Calculated properties

When Ba2IInO3 (P4/nmm) is calculated with HSE06, the calculated least direct gap is 2.97 eV.
When F12LuSb3 (Cm) is calculated with r2SCAN+D3, the volume is 14 Å³/atom.
When AlF6KMg (Imma) is calculated with HSE06, the calculated band gap is 8.7 eV.
When C2Cs2N (I4/mmm) is calculated with HSE06, the calculated least direct gap is 3.76 eV.
We ran r²SCAN on Cs2IrO4Pd (C2/m) and found that its formation energy is -1.1 eV/atom.
We ran r²SCAN on Ir2Mg3Sr (P6/mmm) and found that its density is 7.30 g/cm³, its cohesive energy is 3.71 eV/atom and its states at Fermi level is 0.62 per eV per atom.
We ran r2SCANh on hydronium bisulfate (P1) and found that its calculated least direct gap is 7.62 eV, its density is 1.58 g/cm³ and its energy above competing phases is 13 meV/atom.
We ran r²SCAN on manganese silicon telluride (P-31c) and found that its magnetic moment is 0.5 μB/atom.
When C8H6O4S2 (P-1) is calculated with r2SCAN+D4, the density is 1.72 g/cm³ and the energy above competing phases is 179 meV/atom.
When Cs3LaF6 (R-3) is calculated with r²SCAN, the volume is 26 Å³/atom.
We ran r²SCAN on CrPZr (I4/mmm) and found that its largest atomic moment is 2.52 μB, its magnetisation is 0.00 T, its size of the spin polarisation at Fermi level is 0.0 % and its lead of parallel spins over the best other order is -245.8 meV per magnetic atom.
We ran r²SCAN on sodium tetrafluoroferrate (Cmc21) and found that its largest atomic moment is 3.95 μB, its magnetisation is 0.00 T and its lead of parallel spins over the best other order is -132 meV per magnetic atom.
We ran HSE06 on CaMg5P4 (P-3m1) and found that its volume is 20 Å³/atom.
When O6Sc3Y (C2/c) is calculated with GGA-PBE, the formation energy is -3.4 eV/atom.
We ran GGA-PBE on ErMg3 (Fm-3m) and found that its volume is 24 Å³/atom.
We ran r²SCAN on HNO2Th2 (P-4m2) and found that its bulk modulus is 170 GPa.
When MgTi3Ni2B4 (Pmmm) is calculated with r²SCAN, the volume is 11 Å³/atom.
When BiF6LiRb2 (Fm-3m) is calculated with r²SCAN, the calculated band gap is 5.5 eV.
When BeC4Sc2Ti (Immm) is calculated with r²SCAN, the formation energy is -0.5 eV/atom.
When silver hexathiohypodiphosphate (P-31m) is calculated with r2SCANh, the formation energy is -0.3 eV/atom.
When AuGeLu (P63mc) is calculated with r²SCAN, the density is 11.69 g/cm³, the energy above competing phases is 52 meV/atom, the cohesive energy is 4.65 eV/atom and the states at Fermi level is 0.071 per eV per atom.
When BaCrF4Hg (I-4m2) is calculated with r2SCAN+U, the calculated least direct gap is 2.13 eV.
We ran r²SCAN on Hg4F9 (R-3m) and found that its volume is 14 Å³/atom.
When UIrGe (Pnma) is calculated with GGA-PBE, the volume is 19 Å³/atom.